When the 3rd TS of In-As scission in InAs wet etching (etchant H3PO4, water solvent, cluster model InCl2(H2O)-AsH2) (3 further explicit waters, etchant at 1 mol/L, a path on which the metal first binds the new group; at this point: In-As breaks) is calculated with ωB97M-V/SMD//B3LYP-D4, the Wiberg bond index of the In–As bond to the leaving group is 0.10, the IAO partial charge of the central In is 1.31 e and the leaving-arsenic IAO charge is 0.14 e.
We ran ωB97M-V/SMD//B3LYP-D4 on the intermediate in the aqueous oxidation of the In-As bond of In(OH)2(H2O)-AsH2 (a cluster model of InAs) by HO2⁻ (3 further explicit waters, etchant at 1 mol/L, multistep oxidation; at this point: with the bond whole and no new group other than water on the metal after the oxidant has split) and found that its Wiberg bond index of the In–As bond to the leaving group is 0.33, its IAO partial charge of the central In is 1.45 e and its leaving-arsenic IAO charge is 0.70 e.
When the second transition state in the aqueous cleavage of the In-As bond of InCl2(H2O)-AsH2 (a cluster model of InAs) by acid hydrolysis with H3O⁺ (3 further explicit waters, etchant at 1 mol/L, hydrolysis; at this point: In-As breaks) is calculated with ωB97M-V/SMD//B3LYP-D4 (remark: the vibrations don't confirm a saddle), the Wiberg bond index of the In–As bond to the leaving group is 0.06, the IAO partial charge of the central In is 1.35 e and the leaving-arsenic IAO charge is 0.12 e.
When the first intermediate (INT1) of the In(OH)2(H2O)-AsH2 + HF2⁻ reaction in water (In–As bond cleavage, cluster model of InAs) (3 further explicit waters, etchant at 1 mol/L, a path on which the metal first binds the new group; at this point: with the bond whole and a new group other than water on the metal) is calculated with ωB97M-V/SMD//B3LYP-D4, the Wiberg bond index of the In–As bond to the leaving group is 0.98, the IAO partial charge of the central In is 1.33 e, the leaving-arsenic IAO charge is -0.13 e and the Wiberg bond index of the newly formed In–F bond is 0.40.
When the second transition state in the aqueous cleavage of the In-As bond of In(OH)2(H2O)-AsH2 (a cluster model of InAs) by HF2⁻ (3 further explicit waters, etchant at 1 mol/L, a path on which the metal first binds the new group; at this point: H transfer) is calculated with ωB97M-V/SMD//B3LYP-D4, the Wiberg bond index of the In–As bond to the leaving group is 0.72, the IAO partial charge of the central In is 1.41 e and the leaving-arsenic IAO charge is 0.10 e.
When the first transition state in the aqueous cleavage of the In-As bond of InCl2(H2O)-AsH2 (a cluster model of InAs) by acid hydrolysis with H3O⁺ (3 further explicit waters, etchant at 1 mol/L, hydrolysis; at this point: H transfer) is calculated with ωB97M-V/SMD//B3LYP-D4, the Wiberg bond index of the In–As bond to the leaving group is 0.79, the IAO partial charge of the central In is 1.15 e and the leaving-arsenic IAO charge is 0.14 e.
We ran ωB97M-V/SMD//B3LYP-D4 on the second intermediate in the cleavage of the In–As bond of the InAs cluster model In(OH)2(H2O)-AsH2 by HF2⁻ in aqueous solution (3 further explicit waters, etchant at 1 mol/L, a path on which the metal first binds the new group; at this point: with the bond whole and a new group other than water on the metal) and found that its Wiberg bond index of the In–As bond to the leaving group is 0.45, its IAO partial charge of the central In is 1.46 e, its leaving-arsenic IAO charge is 0.28 e and its Wiberg bond index of the newly formed In–F bond is 0.36.
We ran ωB97M-V/SMD//B3LYP-D4 on the first transition state for In-As bond breaking in aqueous etching of InAs (cluster model In(OH)2(H2O)-AsH2, H2O attack assisted by NH3) (3 further explicit waters, etchant at 1 mol/L, a path on which the metal first binds the new group; at this point: In-N forms) and found that its Wiberg bond index of the In–As bond to the leaving group is 0.96, its IAO partial charge of the central In is 1.28 e, its leaving-arsenic IAO charge is -0.15 e and its WBI of the forming In–N bond is 0.12.